Simulation summary

Mo(CO)₅* → Mo(CO)₄* + CO* on Mo(321) by rev-vdW-DF2 (remark: the barrier may be too low, as DFT didn't follow the whole path) → Mo-C distance in the transition state (breaking bond) 2.71 Å, magnitude of the transition state's imaginary frequency (rigid slab) 23 cm-1, net Bader charge on the adsorbate in the transition state -3.23 e, zero-point correction to the forward barrier 0.03 eV